Calculated properties

Crystal & Space group & System & Method & Remark & Result \\
\hline
bare Mo(110) versus amorphous SiO2 with 4.1 OH per nm² & - & initial uptake of MoO2Br2 after the inhibitor (dimethylamino)trimethylsilane (100 Pa; a full layer wherever it stays), precursor at 10 Pa & transition-state theory on rev-vdW-DF2//r2SCAN+rVV10 (no better than guessing on published processes) & this method missed its lab check on sticking probabilities; first steps on ideal surfaces, not a film's selectivity; one patch of a glass that a learned potential made; the slab has a lower form; this approach missed its lab check on selectivity; uptake on Mo(110) may be too high & base-10 logarithm of the uptake rate on Mo(110) relative to SiO2 at 250 °C 16.0 \\
Ti(0001)-supported Ta4 cluster & - & energetically preferred 3D or upright adsorption geometry & DFT-PBEsol & the program warned about an electronic state; the slab's magnetism may be an artefact & r_min(Ta-Ta) within the cluster 2.50 angstrom; shortest distance to a surface Ti atom 2.49 angstrom; cluster net spin magnetic moment from Hirshfeld analysis 0.0 μB; E_adh (vs. isolated cluster at its as-adsorbed geometry, positive if bound) 13.65 eV \\
gas-phase ion-pair formation e⁻ + Zr(NMe2)3 → Zr(NMe2)2⁺ + NMe2⁻ + e⁻ & - & - & r2SCAN-D4//ωB97X-D3(BJ) & not checked against measurements & thermochemical threshold at 0 K 8.73 eV \\
a-Si3N4 surface bearing 4.3 NH2 groups and 4.3 NH groups per nm² & - & reaction N-H* + TaCl5 → N-TaCl4* + HCl, surface cell area 1.16 nm² & rev-vdW-DF2//r2SCAN+rVV10 & r2SCAN+rVV10 missed its lab check on barriers; includes a surface proton's move; its edge-sharing tetrahedra may be unusually reactive; one patch of a glass that a learned potential made; the slab has a lower form & activation barrier from the adsorbed state 0.89 eV \\
the gas-phase ion-pair formation e⁻ + BMe2F → BMe2⁺ + F⁻ + e⁻ & - & - & ωB97M-V//ωB97X-D3(BJ) & not checked against measurements & thermochemical threshold at 0 K 9.89 eV \\
Ta-capped fcc Rh(111) (thin cap, melt-quenched) & - & layer atom density 26 per nm², sample mean (N = 2), simulation cell area 100 Å² & r2SCAN + Boltzmann transport & this method missed its lab check; a learned potential made the layer; so thin a layer can crystallize, which makes the result depend on the cell; the samples are probably one ordered structure & surface diffuseness 1 − p (0 = fully specular) 0.789; thickness-normalised excess resistivity Δρ·d for one surface of a thick film 4.09 μΩ cm nm \\
gallium zinc oxide (amorphous, 1 Ga per 1 Zn) & - & O atom (bonded to 2 Ga and 1 Zn; 3.04 Å from the defect) at an O vacancy holding one H (charge -1; as H on metal; the missing O was bonded to 2 Ga and 2 Zn; nearest metals Ga at 1.5 Å, Ga at 1.6 Å, Zn at 1.9 Å, Zn at 2.4 Å and Zn at 2.9 Å) & DFT (r2SCAN) & not checked against measurements; a learned potential made the glass; metals trap two of the electrons, and in HSE06 such forms are almost never as stable as charge +1; without the cell's charged background, about 0.2 eV higher per unit of positive charge; with the core hole its sign may differ & O 1s XPS binding energy shift (initial-state approximation) referenced to the mean of all O sites in the defect-free film 0.09 eV; defect-induced initial-state shift in the O 1s binding energy of the same atom -0.01 eV \\
2H-WSe2 & P63/mmc & oxygen–phosphorus defect pair (O_Se–P_Se), 2H polytype, at the measured lattice, charge -1, atom: O with 3 W at 2.07 to 2.08 Å, part of the defect & PBEsol ΔSCF on r2SCAN geometries & such values missed their lab check & O 1s binding energy minus that of oxygen substituting for selenium in charge state 0 -0.46 eV \\
the reaction CH2CHCH* → CHCHCH* + H* on Ni(111) & - & - & rev-vdW-DF2 & this method missed its lab check & intrinsic activation energy of the surface step, from the adsorbed reactant 0.45 eV \\
orthorhombic SrCdGe & Pnma & geometry optimized at the r²SCAN level, axis convention b < a < c & PBEsol + Boltzmann transport with a constant mean free path & not checked against measurements & transverse orbital magnetoresistance Δρ/ρ at Bλ = 100 T nm (averaged over three axes) 5.4 %; transverse orbital magnetoresistance Δρ/ρ at Bλ = 1000 T nm (averaged over three axes) 120 %; longitudinal orbital MR (three-axis average, field × mean free path = 100 T nm) 1.6 %; longitudinal orbital MR (three-axis average, field × mean free path = 1000 T nm) 16 % \\
gas-phase reaction RhHF2 → RhF + HF & - & - & CCSD(T)//PBE0-D3(BJ) & not checked against measurements; a large T1 diagnostic; the program warned about an electronic state & ΔH‡ (298 K), one step 45.9 kJ mol⁻¹ \\
pristine anatase TiO2(101) & - & etch step *Ti + *OH + HBr(g) → *Ti-Br + H2O(g) (HBr turning OH into H2O; once the site has reacted with 1 HBr), cell area 1.16 nm² & r2SCAN+rVV10 & - & Ti-Br distance at the transition state (a bond that the reaction forms) 2.81 Å; O-H distance at the transition state (a bond that the reaction forms) 1.43 Å; bromine–hydrogen separation in the transition state for the bond that breaks 1.56 angstrom; O-Ti distance at the transition state (a bond that the reaction breaks, shorter of two) 2.08 Å; O-Ti distance at the transition state (a bond that the reaction breaks, longer of two) 2.16 Å; transition-state imaginary frequency ν‡ (lower limit) 472 cm^-1 \\
indium gallium oxide (amorphous, 3 In per 1 Ga) & - & O atom (bonded to 1 In and 2 Ga; 3.00 Å from the defect) at an O vacancy holding one H (charge -1; as H on metal; the missing O was bonded to 1 In and 2 Ga; nearest metals Ga at 1.7 Å, Ga at 1.9 Å, In at 2.0 Å, In at 3.2 Å and Ga at 3.2 Å) & DFT (r2SCAN) & such values missed their lab check; a learned potential made the glass; it may ionize in a larger cell; metals trap two of the electrons, and in HSE06 such forms are almost never as stable as charge +1 & nuclear quadrupole coupling constant C_Q of ¹⁷O 4.50 MHz; quadrupolar asymmetry parameter η_Q 0.81 \\
tetragonal MoSi2 & I4/mmm & substitutional zirconium on the silicon site (Zr_Si) & RPBE & not checked against measurements & relative formation energy of Zr (most stable site = 0) under extreme Mo-rich conditions, at which a native defect forms at no energy cost 0.00 eV; relative formation energy of Zr (most stable site = 0) under extreme Si-rich conditions, at which a native defect forms at no energy cost 5.51 eV; formation energy relative to the most stable Zr site, at the midpoint of the chemical potential range 1.49 eV \\
Fe2P-type Pt2Ge & P-62m & cell and coordinates from the r²SCAN meta-GGA & r2SCAN with spin–orbit coupling & - & average Fermi velocity 7.03 ×10⁵ m/s \\
cubic Ir & Fm-3m & fully relaxed (110)[1-10] shear deformation & DFT (r2SCAN) & this method missed its lab check; in r2SCAN an instability sets in before the peak & ideal shear strength (first maximum of the true stress) 33.2 GPa; normalized ideal shear strength τ_max/G 0.173 \\
diamond cubic Si & Fd-3m & Co on Si's site, net spin 1 μB at charge 0 and 2 μB at charge -1 & hybrid DFT (HSE06) & may be a broken-symmetry spin state; such energies were too low in their lab check & E_em^vert (e⁻ capture, initial q = 0) 0.47 eV; vertical photoionisation energy for electron release from charge state -1 0.71 eV; photon energy of vertical emission on hole capture at charge -1, if radiative 0.43 eV; vertical optical transition energy for hole ionization at q = 0 0.67 eV \\
non-crystalline SiO2 with 4.1 surface OH groups per square nanometer & - & reaction O-H* + HfCp2Cl2 → O-Hf(C5H5)Cl2* + CpH (HfCp2Cl2 = dichlorobis(cyclopentadienyl)hafnium) at a full inhibitor layer of (dimethylamino)trimethylsilane (bound by SiMe3(NMe2) + H* → SiC3H9* + C2H7N; 2.8 per nm²), 1.45 nm² surface unit cell, gas-phase pressure of 10 Pa & transition-state theory on rev-vdW-DF2//r2SCAN+rVV10 & not checked against measurements; a higher saddle may lie on the way; a spectator ligand has slipped on or left its metal; one patch of a glass that a learned potential made; the slab has a lower form; with estimated vibrations & log10 of the net rate per site in s⁻¹ at 150 °C, ignoring competing reactions -43.2; log10 of the net rate per site in s⁻¹ at 250 °C, ignoring competing reactions -35.6; log10 of the net rate per site in s⁻¹ at 350 °C, ignoring competing reactions -30.4 \\
monoclinic Ga2O3 & - & substitutional germanium on the gallium site (Ge_Ga), tetrahedral Ga position, defect charge +1, defect conc. 1E20/cm³, carrier–phonon scattering omitted, directional avg. & PBEsol (partly with r2SCAN force constants) + T-matrix and Boltzmann transport & the same calculation in r2SCAN missed its lab check on dopants that give free carriers & lattice thermal conductivity at room temperature with defect scattering from the mass difference only 17.0 W/(m·K) \\
o-HfO2 & Pca21 & Ru_i diffusion, path: the lowest for long-range travel along one line, charge +2 & DFT-PBEsol & a rival form or path lies close; not checked against measurements & lowest principal value of the migration dipole tensor, P_saddle − ⟨P_ground⟩ with the ground state averaged over its orientations (positive when it dilates the lattice) -21.0 eV; middle principal value of the elastic dipole difference between the transition state and the orientational average of the ground state, positive for expansion -2.0 eV; max. principal value of the migration dipole tensor, transition state minus orientational average of the ground state (> 0 for expansion) 16.8 eV \\
non-polar orthorhombic (Pbcn) HfO2 with Al on 12.5% of the cation sites and compensating vacancies on 3.12% of the O sites, with the dopants filling adjacent cation planes in turn, normal to the polar phase's a axis & - & stress-free, Hf28Al4O62 cell & HSE06 on r2SCAN+rVV10 geometries & not checked against measurements & energy relative to the polar orthorhombic Pca2_1 phase -22.0 meV per formula unit \\
bare Ru(0001) & - & C atom (in C11H13Hf; bonded to 3 H and Hf, and to 3 Ru of the surface) of reacted HfCp2Me2 (split into C11H13Hf (on Ru) and CH3 (on Ru)), coverage 0.99 per nm² & r2SCAN ΔSCF on r2SCAN+rVV10 geometries & its lab check passed, but had no case like this; other products may be lower & binding energy E_b of the carbon 1s level with respect to the Fermi energy after calibration to one experimental line 284.91 eV \\
CHFCl⁺ + H dissociation pathway of isolated CH2FCl⁺ & - & - & ωB97M-V//ωB97X-D3(BJ) & not checked against measurements & ΔE_diss(0 K) 1.03 eV \\
a-InGaZnO4 (low density, 5.24 g/cc) & - & O atom (bonded to 2 In and 1 Ga; 2.99 Å from the defect) at an O vacancy holding one H (charge +1; as H on metal; the missing O was bonded to 1 Ga and 2 Zn; nearest metals Ga at 1.6 Å, Zn at 2.0 Å, Zn at 2.1 Å, Zn at 3.4 Å and Ga at 3.6 Å) & DFT (r2SCAN) & such values missed their lab check; a learned potential made the glass & nuclear quadrupole coupling constant C_Q of ¹⁷O 4.90 MHz; quadrupolar asymmetry parameter η_Q 0.47 \\
oxygen vacancy in amorphous In2O3 & - & mean over 13 sites with 4 In around the O site, Fermi level at the conduction band minimum, against ½O2 & hybrid DFT (HSE06) & a learned potential made the glass; not checked against measurements; some of its traps are shallow in r2SCAN, and may ionise in a larger cell & E_form, charge state 0 3.30 eV \\
rhombohedral GeTe & - & substitutional cadmium on the germanium site (Cd_Ge) & DD-RSH-CAM & this method missed its lab check & stable dopant charge state q (the only one) 0.00 e \\
atomic Si adsorbed on Si-terminated ZrSi2(021) (axes c < a < b) & - & - & optB88-vdW//rev-vdW-DF2 & the same calculation in rev-vdW-DF2 missed its lab check & reaction energy of formation from gaseous SiH4 and gaseous H2 -0.34 eV \\
Cu2O(100) slab with 5.6 bridge-bonded OH per nm² (native Cu oxide model) & - & reaction MoO2Br2 → MoO2Br* + Br* (with one of the surface's OH pulled off it and onto the Mo), surface cell area 1.43 nm² & HSE06-D3(BJ)//r2SCAN+rVV10 & r2SCAN+rVV10 missed its lab check on barriers; an electron probably moves on adsorption & activation barrier from the adsorbed state 0.47 eV \\
single Ir atom on freestanding pristine monolayer WSe2 in the 1H phase & - & as adsorbed, periodic sheet model with 81 atoms & HSE06+rVV10 on r2SCAN+rVV10 geometries & - & HOMO energy relative to the vacuum level on the atom's side -5.18 eV; lowest unoccupied level relative to vacuum on the atom side -4.19 eV \\
tetragonal ZrGeSb & P4/nmm & cell and coordinates from the r²SCAN meta-GGA & DFT-PBEsol & - & average Fermi velocity 7.02 ×10⁵ m/s \\
a-In–Ga–Zn–O with cation ratio In:Ga:Zn = 2:1:2 & - & In atom (with a share of the trapped electrons; neighbours O at 2.10, 2.23, 2.36 and 2.37 Å; nearest metal Zn at 2.81 Å; 5.36 Å from the defect) at interstitial H (charge -1; as a hydroxyl; nearest metals Ga at 2.5 Å, Ga at 2.6 Å, Zn at 2.7 Å, Zn at 2.7 Å and Zn at 3.0 Å) & r2SCAN ΔSCF & not checked against measurements; a learned potential made the glass; it may ionize in a larger cell; metals trap two of the electrons, and in HSE06 such forms are almost never as stable as charge +1; includes a lasting rearrangement of the glass; without the cell's charged background, about 0.2 eV higher per unit of positive charge & core-electron binding energy shift ΔCEBE of In 3d from the In mean in the defect-free film -0.57 eV \\
single interstitial Si atom in a-WN & - & largest-void insertion with ionic relaxation, mean of the per-site values & RPBE on r2SCAN geometries & the same calculation in r2SCAN missed its lab check; a learned potential made the glass; single hops understate the barrier to diffusion & smallest single-jump activation barrier 1.55 eV; E_sol(TS) of the lowest-barrier hop, ref. bulk Si 1.71 eV \\